Simulation summary

formula	symmetry	method	result
Eu1 Mg1 Pd1	Pnma	r2SCAN	J<sub>s</sub> 1.18 T; Fermi-level spin polarization 42 %
Ge2 Nb2 V1	P4/mbm	r2SCAN	number of 4p electrons per germanium atom in filled states 2.9; centroid of the occupied Ge 4p PDOS (E<sub>F</sub> = 0) -4.17 eV
C2H8NCl	P21/m	HSE06	computed direct band gap 7.13 eV; computed band gap including spin-orbit coupling 7.12 eV
B2 Co5 Ga1 Ti2	P4/mbm	r2SCAN	ħω_p 2.79 eV; v<sub>F</sub>,rms 2.77 ×10⁵ m/s; resistivity–mean free path product (ρλ) 19.7 ×10⁻¹⁶ Ω m²; lowest plasma frequency ω<sub>p</sub> 1.60 eV; maximum plasma frequency 4.28 eV; resistivity × MFP along the best axis 9.46 ×10⁻¹⁶ Ω m²